Computed values

| formula | space group | functional | result |
|---|---|---|---|
| Ca3Sb2 | P-3m1 | r²SCAN+rVV10 | averaged Ca self-IFC 62 N/m; averaged Sb self-IFC 81 N/m |
| Mg2 Mn1 O4 | Cmmm, #65 | r²SCAN+U | averaged Mg self-IFC 179 N/m; averaged Mn self-IFC 507 N/m; averaged O self-IFC 232 N/m |